Calculated properties

crystal & space group & method & shear modulus of elasticity [GPa] & Young's modulus [GPa] \\
\hline
NaLiAc$_{2}$O$_{2}$Te$_{2}$ & Pccm, no. 49 & r²SCAN+rVV10 & 31 & 78 \\